DFT results

When H2 adsorbed on Ru(0001) precovered with 1.3 dmpd per nm² (1.59 nm² cell, dmpd: 2,4-dimethylpentadienyl) is calculated with rev-vdW-DF2, the q$_{ads}$ (Bader) is -0.10 e, the ΔWF on adsorption is -0.06 eV and the largest harmonic frequency of the adsorbed species is 2060 cm^-1.
We ran rev-vdW-DF2 on RhO(cod) adsorbed on Rh(111) (cod: 1,5-cyclooctadiene) and found that its q$_{ads}$ (Bader) is -0.28 e, its change in work function due to adsorption of one adsorbate per 1.57 nm² is -0.95 eV and its largest harmonic frequency of the adsorbed species is 3038 cm^-1.
We ran r2SCAN+rVV10 on NH adsorbed on the fluorinated m-HfO$_{2}$($\bar{1}$11) surface with a surface F density of 18.3 nm⁻² (not dissociated, surface concentration 0.76E14 cm-2) (remark: the surface is metastable, as it has a lower form; a bond of the surface opens) and found that its adsorbate net charge from Bader analysis is -0.31 e, its vacuum energy level shift on adsorption is -0.44 eV and its absolute Hirshfeld spin moment of the adsorbate is 0.00 μ_B.
When CH$_{3}$NH on Cu(111) is calculated with rev-vdW-DF2, the q$_{ads}$ (Bader) is -0.38 e, the change in work function due to adsorption of one adsorbate per 0.9 nm² is -0.52 eV and the largest harmonic frequency of the adsorbed species is 3345 cm^-1.
When GaEt3 adsorbed on dried amorphous SiO2, with strained, exposed Si and 1.4 free OH per nm² (not dissociated, surface concentration 0.69E14 cm-2) is calculated with r2SCAN+rVV10 (remark: one small patch, and a learned potential made the glass; the surface is metastable, as it has a lower form; at best metastable, as a reacted form is lower in r2SCAN+rVV10), the adsorbate net charge from Bader analysis is 0.01 e and the vacuum energy level shift on adsorption is 0.05 eV.
When GeH4 adsorbed on bare TiN(100) (coverage 0.86 per nm², intact) is calculated with r2SCAN+rVV10 (remark: the program warned about an electronic state), the adsorbate net charge from Bader analysis is -0.03 e and the adsorbate-induced work-function shift, Δφ is -0.15 eV.
We ran rev-vdW-DF2 on CH$_{3}$O on Mo(111) and found that its q$_{ads}$ (Bader) is -0.64 e, its change in work function due to adsorption of one adsorbate per 1.2 nm² is -0.29 eV and its largest harmonic frequency of the adsorbed species is 2972 cm^-1.
We ran r2SCAN+rVV10 on Mo(CO)6 on H-terminated Si(110), all top-layer Si dangling bonds capped by H (molecular adsorption, coverage 0.80 nm⁻²) and found that its adsorbate net charge from Bader analysis is -0.03 e and its vacuum energy level shift on adsorption is -0.04 eV.
We ran r2SCAN+rVV10 on CoCp(CO)2 adsorbed on fluorinated α-Al2O3(0001), with 15.3 bridging F per nm² (coverage 0.73 per nm², intact) and found that its adsorbate net charge from Bader analysis is 0.03 e and its vacuum energy level shift on adsorption is -0.29 eV.
When Al(N(CH3)3) adsorbed on Ir(111) is calculated with rev-vdW-DF2, the q$_{ads}$ (Bader) is 1.97 e, the change in work function due to adsorption of one adsorbate per 1.03 nm² is -2.52 eV and the largest harmonic frequency of the adsorbed species is 3039 cm^-1.
When adsorbed TiI4 on the silicon-terminated (111) surface of C54-phase TiSi2 already bearing 10.3 chlorine adatoms per square nanometer (surface cell area 1.36 nm²) is calculated with rev-vdW-DF2 (remark: the surface itself rearranges; the layer rearranges into a lower form than its reference; it may split as it lands; the layer has a lower arrangement that the search missed; may include a further rebuilding of the surface), the q$_{ads}$ (Bader) is 0.05 e, the ΔWF on adsorption is -0.05 eV and the largest harmonic frequency of the adsorbed species is 322 cm^-1.
We ran rev-vdW-DF2 on CCHCHCHCO on Pt(111) and found that its q$_{ads}$ (Bader) is -0.15 e, its change in work function due to adsorption of one adsorbate per 1.29 nm² is -0.49 eV and its largest harmonic frequency of the adsorbed species is 3055 cm^-1.